Simulation summary

formula & functional & remark & result \\
\hline
single Cu adatom at an W-substituted A-type step of Cu(111), with every second edge atom replaced by W & transition-state theory on RPBE with PBEsol's prefactor & the same calculation in r2SCAN+rVV10 missed its lab check on barriers; the slab's magnetism may be an artefact; the added element's arrangement is assumed; only a scale, as the barrier is under 3 kT & terrace hopping rate per path at 25 °C 1.1e+11 s⁻¹; terrace hopping rate per path at 100 °C 2e+11 s⁻¹; terrace hopping rate per path at 250 °C 3.9e+11 s⁻¹; terrace hopping rate per path at 400 °C 5.7e+11 s⁻¹ \\
single Rh adatom at an Al-substituted B-type step of Rh(111), with every second edge atom replaced by Al & transition-state theory on RPBE with PBEsol's prefactor & the same calculation in r2SCAN+rVV10 missed its lab check on barriers; the adatom is metastable, as it's lower once it enters or rearranges the surface; the added element's arrangement is assumed & terrace hopping rate per path at 25 °C 4.5e+09 s⁻¹; terrace hopping rate per path at 100 °C 1.6e+10 s⁻¹; terrace hopping rate per path at 250 °C 6.4e+10 s⁻¹ \\